{"formula": "Sc5C", "sg": "R-3m", "xc": "MACE-MPA-0 (machine-learned potential)", "remark": "without LO-TO splitting", "highest optical phonon frequency at Γ [cm^-1]": 425}
{"formula": "Mg2NiCu", "sg": "Fm-3m", "xc": "PBEsol", "remark": "without LO-TO splitting", "highest optical phonon frequency at Γ [cm^-1]": 305}
{"formula": "Hf2Sn3S9Se", "sg": "Cm", "xc": "PET-MAD-S 1.6+D3(BJ) (machine-learned potential)", "remark": "without LO-TO splitting", "highest optical phonon frequency at Γ [cm^-1]": 343}
{"formula": "CaPd4Sn2", "sg": "I4/mcm", "xc": "PBEsol", "remark": "without LO-TO splitting", "highest optical phonon frequency at Γ [cm^-1]": 225}
{"formula": "VW5Mo6", "sg": "Immm", "xc": "PET-OMAD-S (machine-learned potential)", "remark": "without LO-TO splitting", "highest optical phonon frequency at Γ [cm^-1]": 256}
{"formula": "La2Sc2Bi2P", "sg": "I4/mmm", "xc": "PBEsol", "remark": "without LO-TO splitting", "highest optical phonon frequency at Γ [cm^-1]": 499}
{"formula": "Ba2Bi2S5", "sg": "C2/m", "xc": "PBEsol", "remark": "without LO-TO splitting", "highest optical phonon frequency at Γ [cm^-1]": 263}
{"formula": "Sc4FeAl3", "sg": "P4/mmm", "xc": "PBEsol", "remark": "without LO-TO splitting", "highest optical phonon frequency at Γ [cm^-1]": 329}
{"formula": "Mn3Rh2Pt", "sg": "P-3m1", "xc": "PET-OMat-S (machine-learned potential)", "remark": "without LO-TO splitting", "highest optical phonon frequency at Γ [cm^-1]": 238}
{"formula": "Ba6Sr8Ni", "sg": "R-3", "xc": "MACE-MPA-0 (machine-learned potential)", "remark": "without LO-TO splitting", "highest optical phonon frequency at Γ [cm^-1]": 140}
{"formula": "MnNi4Ge", "sg": "C2/m", "xc": "PBEsol", "remark": "without LO-TO splitting", "highest optical phonon frequency at Γ [cm^-1]": 308}
{"formula": "Sc8AgGa2", "sg": "C2/m", "xc": "PBEsol", "remark": "without LO-TO splitting", "highest optical phonon frequency at Γ [cm^-1]": 250}
{"formula": "AgAuPdSn", "sg": "F-43m", "xc": "PET-OMat-S (machine-learned potential)", "remark": "without LO-TO splitting", "highest optical phonon frequency at Γ [cm^-1]": 127}
{"formula": "AuBiAs", "sg": "P213", "xc": "PBEsol", "remark": "without LO-TO splitting", "highest optical phonon frequency at Γ [cm^-1]": 182}
{"formula": "MnGeCl4", "sg": "C2/m", "xc": "LDA", "remark": "without LO-TO splitting", "highest optical phonon frequency at Γ [cm^-1]": 251}
{"formula": "La3Pt2NiZnSn2", "sg": "Amm2", "xc": "PBEsol", "remark": "without LO-TO splitting", "highest optical phonon frequency at Γ [cm^-1]": 195}
{"formula": "Ru2PtGa3", "sg": "Cmmm", "xc": "MACE-MPA-0 (machine-learned potential)", "remark": "without LO-TO splitting", "highest optical phonon frequency at Γ [cm^-1]": 213}
{"formula": "TaAu5", "sg": "Amm2", "xc": "PET-OMAD-S (machine-learned potential)", "remark": "without LO-TO splitting", "highest optical phonon frequency at Γ [cm^-1]": 154}
{"formula": "Rb2MgFeH6", "sg": "P-3m1", "xc": "PBEsol", "remark": "without LO-TO splitting", "highest optical phonon frequency at Γ [cm^-1]": 1629}
{"formula": "KAlS2", "sg": "C2/c", "xc": "PBEsol", "remark": "without LO-TO splitting", "highest optical phonon frequency at Γ [cm^-1]": 516}
{"formula": "Nb2VW", "sg": "Fm-3m", "xc": "PBEsol", "remark": "without LO-TO splitting", "highest optical phonon frequency at Γ [cm^-1]": 252}
{"formula": "CaMgS2", "sg": "Cmcm", "xc": "SG4", "remark": "without LO-TO splitting", "highest optical phonon frequency at Γ [cm^-1]": 376}
{"formula": "RhCo3Ni2", "sg": "P3m1", "xc": "PBEsol", "remark": "without LO-TO splitting", "highest optical phonon frequency at Γ [cm^-1]": 299}
{"formula": "CoAl5", "sg": "P-3m1", "xc": "PBEsol", "remark": "without LO-TO splitting", "highest optical phonon frequency at Γ [cm^-1]": 361}
{"formula": "Ca4Ag2ZnGa", "sg": "R-3m", "xc": "PBEsol", "remark": "without LO-TO splitting", "highest optical phonon frequency at Γ [cm^-1]": 197}
{"formula": "CaInO2Cl", "sg": "C2/m", "xc": "PBEsol", "remark": "without LO-TO splitting", "highest optical phonon frequency at Γ [cm^-1]": 575}
{"formula": "CoNi2", "sg": "Immm", "xc": "MEAM (force field)", "remark": "without LO-TO splitting", "highest optical phonon frequency at Γ [cm^-1]": 319}
{"formula": "HfPd5Cu2", "sg": "I4/mmm", "xc": "PBEsol", "remark": "without LO-TO splitting", "highest optical phonon frequency at Γ [cm^-1]": 227}
{"formula": "Pt4AuCu", "sg": "P4/mmm", "xc": "PET-OMat-S (machine-learned potential)", "remark": "without LO-TO splitting", "highest optical phonon frequency at Γ [cm^-1]": 215}
{"formula": "AuSn4Sb2", "sg": "C2/m", "xc": "PET-OMAD-S (machine-learned potential)", "remark": "without LO-TO splitting", "highest optical phonon frequency at Γ [cm^-1]": 176}
{"formula": "MnAlSi", "sg": "P4/nmm", "xc": "PBEsol", "remark": "without LO-TO splitting", "highest optical phonon frequency at Γ [cm^-1]": 404}
{"formula": "Hg2ZnSeTe2", "sg": "Cm", "xc": "Stillinger-Weber (force field)", "remark": "without LO-TO splitting", "highest optical phonon frequency at Γ [cm^-1]": 289}